- Al on Ga's site with added F near the interface of amorphous SiO2 on amorphous InGaZnO4 (model 2), at a depth of 2.3 Å in amorphous InGaZnO4 from interface 1: r²SCAN (remark: one site in one model; includes a wider rearrangement of the stack; not checked against measurements) binding energy versus interstitial F 7.0 Å into amorphous InGaZnO4, positive if bound, p-type limit with E_F at the a-InGaZnO4 VBM 0.66 eV